First-principles data

At the HSE06 hybrid DFT level, MnZr$_3$O (Pm$\bar{3}$m) (ε_[110] = -2%, uniaxial) shows a calculated band gap of 0.0 eV.
At the r2SCAN-L level, CaPd2PSb (I4mm) shows a volume of 20 Å³/atom.
At the DFT (PBEsol) level, SnC (tin carbide) (P4$_2$/mnm) shows a volume of 17 Å³/atom.
According to WC, Ag$_4$O$_3$ (I4$_1$/amd) has a calculated band gap of 0.0 eV.
At the CHGNet 0.3.0 (machine-learned potential) level, Cd$_2$SSe (I4$_1$/amd) ((001) biaxial strain, ε = -0.75%) (remark: without LO-TO splitting) shows a top optical phonon of 146 cm-1.
According to HSE06 hybrid DFT, Sn$_3$Cu$_4$Au (Pmm2) has a density of states within about 0.4 eV of the Fermi level of 0.334 states/eV per atom.
According to HSE06 hybrid DFT, Pb$_2$PdLaSi (I4mm) (cell parameters taken from LaPdGe$_2$Si) has a calculated band gap of 0.0 eV.
According to DFT (PBEsol), NiWTi$_2$ (Fm$\bar{3}$m) (remark: without LO-TO splitting) has a top optical phonon of 279 cm-1.
According to DFT (PBEsol), Ag2HgSiTe2Se2 (Pc) has an energy of formation of -0.1 eV/atom.
According to MACE-MPA-0 (machine-learned potential), Ta$_6$O (C2/m) (pressurized to 20 GPa) has a lowest optical phonon at the zone centre (negative if imaginary) of 94.31 cm⁻¹.
At the MVS level, CoC$_2$N$_2$S$_2$ (C2/m) shows a net moment of 0.4 μB/atom.
At the DFT (PBEsol) level, ZrBa$_2$S$_2$Se$_2$ (I4/mmm) (remark: without LO-TO splitting) shows a top optical phonon of 359 cm-1.
At the HSE06 hybrid DFT level, GaInAlBAs$_4$ (Pm) (pressurized to 6 GPa) shows a calculated band gap of 1.0 eV.
According to GFN1-xTB (tight binding), In4P3Sb (Amm2) (+0.75% biaxial strain in the (100) plane) has a volume of 28 Å³/atom.
At the MACE-MPA-0 (machine-learned potential) level, HgCdZnSe$_2$Te (Cm) shows a bulk modulus of 42 GPa.
According to r2SCAN meta-GGA, MgP4 (P21/c) (at 10 GPa) has a longest distance from Mg to its first shell of neighbours of 2.696 Å and a change in volume of -11.40 %.